Q: What does r2SCAN give for a (110)-oriented surface of zircon-type HfO4Si (9.3 Å thick layer)?
A: The specific surface energy is 1.53 J m-2.

Task: estimate the r2SCAN result for a (001)-oriented surface of N3Sr2V (C2/c, No. 15) (18.3 Å thick layer).
Answer: electron affinity (EA) 2.14 eV

Q: What does PBEsol give for I_Te (next to 3 Cu and 2 Ti) in a sheet of Cu2Te3Ti (8.33% I-doped) (remark: doubtful)?
A: The E_vac − EF is 4.13 eV.

Q: What does MS2 give for Al_In in In2Mg5Sr (Immm, No. 71) (substituted fraction x = 1/6)?
A: The density of electronic states g(E) within roughly 0.4 eV on either side of the Fermi level is 0.383 states/eV per atom.